First-principles data

1. single copper adatom on Mo(110) whose surface layer is a quarter Al: transition-state theory on PBEsol with r²SCAN+rVV10's prefactor (remark: not checked against measurements; the added element's arrangement is assumed) surface-diffusion hop rate per path, lowest-barrier direction, 25 °C 51000 s⁻¹, surface-diffusion hop rate per path, lowest-barrier direction, 100 °C 1.5e+06 s⁻¹, surface-diffusion hop rate per path, lowest-barrier direction, 250 °C 7.4e+07 s⁻¹, surface-diffusion hop rate per path, lowest-barrier direction, 400 °C 6.4e+08 s⁻¹
2. pristine anatase TiO2(101), ordered monolayer of the amine C12H27N (R-NH2 → RNH2*, R = dodecyl), 2.58 × 10¹⁴ molecules/cm², 1 per cell: optB88-vdW on rev-vdW-DF2 geometries (remark: this kind of calculation missed its lab check; such changes were mostly too negative) surface-dipole contribution to the work function change on coating (vacuum-level step, no band bending) -1.84 eV